Computed values

ordered Ga0.75Al0.25P0.5As0.5 in P3m1, no. 156, neutral Al interstitial (Al_i), periodic cell with 32 atoms | GGA-PBEsol | maximum change in position of a host atom: 2.526 angstrom
ordered Ge0.5Si0.5O2 in P-421m, no. 113, neutral H at an interstitial site (H_i), periodic cell with 24 atoms | GGA-PBEsol | maximum change in position of a host atom: 0.246 angstrom